{"compound": "sodium scandium zinc phosphide NaScZn4P4", "space_group": "No. 10", "method": "GGA-PBEsol", "volume [Å³/atom]": 17}
{"compound": "Si3N4", "space_group": "P63/m", "system": "on the lattice of Ge3N4", "method": "GGA-PBE", "calculated band gap [eV]": 2.6, "experimental value": "unstrained Si3N4 (amorphous): band gap 5.0 eV (approximate value)"}
{"compound": "Pb2ZrSnO6", "space_group": "Pmm2", "method": "TPSS", "calculated band gap [eV]": 2.4}
{"compound": "Sn2GeSi", "space_group": "No. 156", "system": "+1.5% biaxial strain in the (0001) plane", "method": "LDA", "energy relative to the unstrained cell [meV/atom]": 5.364, "mean in-plane stress, positive in tension [GPa]": 2.064}
{"compound": "In4AsN3", "space_group": "P-43m", "system": "+1.5% uniaxial strain along [001]", "method": "WC", "calculated band gap [eV]": 0.0}
{"compound": "vanadium chromium gallium oxide VCr2GaO6", "space_group": "No. 5", "method": "PBE+U", "formation energy [eV/atom]": -2.4}
{"compound": "CuPt-ordered InAlP2", "method": "r²SCAN", "remark": "doubtful: it includes the strain energy of another functional's geometry", "formation energy [eV/atom]": -0.5}
{"compound": "Sc2Se2Te", "space_group": "No. 119", "method": "MS2", "remark": "doubtful", "electron effective mass [m_e]": 0.20}